Q: What does scalar-relativistic r2SCAN give for a single gas-phase pair of neutral Al and Te atoms (lowest electronic state found, classical scattering by the repulsive part of the potential, by centre-of-mass energy) (remark: not checked against measurements)?
A: The momentum-transfer cross section (at 100 eV) is 4.00 Å², the momentum-transfer cross section (at 300 eV) is 2.37 Å², the momentum-transfer cross section (at 1000 eV) is 1.21 Å² and the momentum-transfer cross section (at 3000 eV) is 0.572 Å².

Task: estimate the r2SCAN with semicore states result for an O atom (bonded to 1 In and 2 Ga at 1.80 to 2.15 Å) in a-InGaZnO (In:Ga:Zn = 2:2:1) (defect-free, quenched sample 5) (remark: such values missed their lab check; a learned potential made the glass).
Answer: quadrupole coupling C_Q of ¹⁷O 5.20 MHz

Q: What does PBE0-D3(BJ)//ωB97X-D3(BJ) give for the gas-phase dissociative electron attachment e⁻ + Ag(CNMe) → Ag + CNMe⁻ (as loosely held pieces) (CNMe: methyl isocyanide) (remark: not checked against measurements)?
A: The thermochemical threshold energy at 0 K is 0.63 eV.

Q: What does HSE06 give for the Cu-Al pair (Cu_i–Al_Si) in alpha-quartz silicon(IV) oxide (charge +1, spin 1/2, about C1 symmetry, nucleus: O with 1 Si at 1.64 Å, 1 Al at 1.81 Å and 1 Cu at 1.99 Å, 1.99 Å from the atom with the most spin)?
A: The principal ¹⁷O hyperfine value (smallest in size) is -30.4 MHz, the principal ¹⁷O hyperfine value (middle in size) is -30.5 MHz, the principal ¹⁷O hyperfine value (largest in size) is -73.2 MHz and the core-polarization part of the isotropic ¹⁷O hyperfine coupling is 10.7 MHz.

Task: estimate the B2GP-PLYP-D3(BJ)//ωB97X-D3(BJ) result for HfF4⁻ formation through loss of neutral PH3 in DEA to gaseous HfF4(PH3) (remark: not checked against measurements).
Answer: thermochemical threshold energy at 0 K 0.10 eV

Q: What does harmonic transition-state theory on rev-vdW-DF2 give for the reaction SiI* + H* → HI* + Si* on Ni-terminated δ-Ni2Si(100) (axes b < a < c) (remark: this method missed its lab check on barriers; the surface itself rearranges; a lower path, on which other bonds change too, may exist)?
A: The log10 of the backward rate constant in s⁻¹ (300 °C, per site at unit coverages) is 9.8.

Task: estimate the r2SCAN+rVV10 result for a surface Hf atom (bonded to 6 O; 1.3 Å below the surface's top heavy atom; one of 2 alike) of bare a-HfO2 (remark: one small patch, and a learned potential made the glass).
Answer: shortest bond length Hf-O 1.97 Å and longest bond length Hf-O 2.28 Å

Q: What does r2SCAN-D4//ωB97X-D3(BJ) give for ion-pair production in the gas phase (e + Zr(CF3)Cl3 → ZrCl3⁺ + CF3⁻ + e) (remark: not checked against measurements)?
A: The thermochemical threshold energy at 0 K is 8.93 eV.

Task: estimate the r2SCAN result for C1 (CaF2-type) CoSi2 with Zn substituted on Si sites at the Σ11 (113)[1-10] symmetric tilt grain boundary (substituting on the most open Si site, one solute atom per 0.94 nm²) (remark: not checked against measurements).
Answer: segregation energy from a substitutional site in bulk CoSi2 (negative if bound) -0.99 eV

Task: estimate the B3LYP-D4/C-PCM with no outer waters result for [Cr(C2H4O7P2)(H2O)4]⁻ in aqueous solution (octahedral, quartet, ligand bound by 2 phosphoryl O, protonated at alcohol O; ligand, in any protonation state: 1-hydroxyethane-1,1-diphosphonate).
Answer: O-H bond length of the most positive H 0.972 Å, zero-point energy 490.2 kJ/mol and coordination number of Cr 6

Q: What does PBEsol give for γ′-Cu3Al (with the a axis shorter than b) (remark: not checked against measurements)?
A: The squared Drude plasma energy (along a) is 78.8 eV², the squared Drude plasma energy (along b) is 56.4 eV² and the squared Drude plasma energy (along c) is 59.6 eV².

Task: estimate the LAK on r2SCAN geometries result for an In atom (bonded to 5 O at 2.10 to 2.17 Å) in underdense amorphous InGaZnO4 of density 5.53 g/cm³ (defect-free, quenched sample 2) (remark: such values missed their lab check, which had only other elements; a learned potential made the glass; the sign means little, as η is near 1).
Answer: quadrupole coupling C_Q of ¹¹⁵In 216 MHz

Q: What does PBEsol give for randomly placed Ru atoms on Si sites in RuSi [Pm-3m] (6.1 per 100 lattice sites, or 12% of the Si sites)?
A: The density of states at the Fermi level is 0.34 states/(eV atom).

Q: What does DD-PBE0 on HSE06 geometries give for the O-H pair (O_i–H_i) in zinc blende SiGe (an ordered alloy, charge 0, spin 1/2, about Cs symmetry, nucleus: O with 1 Si at 1.63 Å and 1 Ge at 1.85 Å, part of the defect, 2.6 Å from the atom with the most spin) (remark: this charge is never the stable one)?
A: The isotropic ¹⁷O hyperfine coupling a is -75.5 MHz, the axial ¹⁷O hyperfine coupling b (A∥ = a + 2b) is -2.90 MHz and the net spin on the atom (in its Voronoi cell) is 0.044 electrons.

Q: What does PBE0-D3(BJ)//ωB97X-D3(BJ) give for the dissociation of gaseous (LiI)2 into its monomers (remark: not checked against measurements)?
A: The bond dissociation energy at 0 K is 1.96 eV.

Task: estimate the PBEsol result for C at an interstitial site (C_i) in Si (elemental silicon) (neutral) (remark: rough, as its electronic state depends on the k-points; rough, as it relaxed to another structure than r2SCAN's; that move may be an artifact of one k-point; rough, as its distortion may be an artifact of one k-point).
Answer: distance from C to Si (the 5th nearest Si) 3.10 Å and stretching force constant between C and Si (the 5th nearest Si) 0.5 eV/Å²